Computed values

Calculations on RuSi in Pm-3m (under a constant hydrostatic pressure of 4 GPa, in tension along [111], other stresses relaxed, stress and strain counted from the hydrostatic state) with PBEsol (remark: not checked against measurements; in r2SCAN an instability sets in before the peak) yield an ideal strength in tension (first peak of the true stress vs. strain curve) of 23.9 GPa and an engineering tensile strain at peak stress of 27.5 %. Calculations on Co in #225 (in tension along [100], other stresses relaxed) with PBEsol (remark: this method missed its lab check; in PBEsol an instability sets in before the peak) yield an ideal strength in tension (first peak of the true stress vs. strain curve) of 41.0 GPa and an ideal strength normalized by Young's modulus of 0.204. With PBEsol, we obtain for fcc Au, Σ3 (111)[1-10] symmetric tilt GB (pulled along its normal at 0 K with the lateral lattice held, 12-site bicrystal 2.9 Å across at its narrowest with boundaries 14 Å apart, 450 eV cutoff) (remark: not checked against measurements; usually a few % past an instability) a σ_ideal (peak normal tensile stress) of 15.0 GPa. With PBEsol, we obtain for a defect-free single crystal of face-centered cubic Ir (pulled normal to (210) at 0 K with the lateral lattice held and no shear, in its smallest cell, which allows no slip) (remark: not checked against measurements) a σ_ideal (peak normal tensile stress) of 50.7 GPa. With PBEsol, we obtain for BP in F-43m (in tension along [110], other stresses relaxed) (remark: the same calculation in r2SCAN missed its lab check; in r2SCAN an instability sets in before the peak) an ideal strength in tension (first peak of the true stress vs. strain curve) of 43.4 GPa. With HSE06 on r²SCAN geometries, we obtain for CdSe in F-43m (in tension along [100], other stresses relaxed) (remark: the same calculation in r2SCAN missed its lab check; in r2SCAN an instability sets in before the peak) an ideal tensile strength estimated at the r2SCAN peak strain of 22.7 GPa. Calculations on a periodically ordered alloy containing 1 Sn_Ga per 8 Ga lattice sites in GaAs in #216 (neutral Ga7SnAs8 cell of symmetry F-43m, in tension along [111], other stresses relaxed) with PBEsol (remark: not checked against measurements; earlier instabilities weren't tested) yield an ideal strength in tension (first peak of the true stress vs. strain curve) of 11.0 GPa, an engineering tensile strain at peak stress of 17.5 % and a change in ideal tensile strength relative to the pure host of -14.4 %. With RPBE, we obtain for Ni3Al in #221 (L12 structure, in tension along [100], other stresses relaxed) (remark: the same calculation in PBEsol missed its lab check; in PBEsol an instability sets in before the peak) an ideal strength in tension (first peak of the true stress vs. strain curve) of 32.5 GPa. Calculations on ZnO in #186 (wurtzite structure, under a constant hydrostatic pressure of 4 GPa, in tension along [0001], other stresses relaxed, stress and strain counted from the hydrostatic state) with HSE06 on r²SCAN geometries (remark: not checked against measurements) yield an ideal tensile strength estimated at the r2SCAN peak strain of 31.7 GPa. Calculations on BaF2 in #225 (fluorite-type structure, in tension along [110], other stresses relaxed) with HSE06 on r²SCAN geometries (remark: the same calculation in r2SCAN missed its lab check; in r2SCAN an instability sets in before the peak) yield an ideal tensile strength estimated at the r2SCAN peak strain of 8.19 GPa. With PBEsol, we obtain for SnO2 in P42/mnm (rutile-type structure, in tension along [001], other stresses relaxed) (remark: the same calculation in r2SCAN missed its lab check; in r2SCAN an instability sets in before the peak) an ideal strength in tension (first peak of the true stress vs. strain curve) of 33.4 GPa. Calculations on Ru in #194 (in tension along [2-1-13], other stresses relaxed) with PBEsol (remark: the same calculation in r2SCAN missed its lab check; in r2SCAN an instability sets in before the peak) yield an ideal strength in tension (first peak of the true stress vs. strain curve) of 33.5 GPa.